First-principles data

Crystal  System  Functional  Remark  +1/-1 CTL referenced to the VBM of amorphous ZrO2 [eV]
interstitial hydrogen near the interface between amorphous ZrO2 and the underlying amorphous Al2O3  d = 0.3 Å from interface 2 into a-Al2O3, bonding: 1 O (q = +1), 2 Zr (q = -1)  DFT-r2SCAN  one site in one model; the same calculation in HSE06 missed its lab check  2.76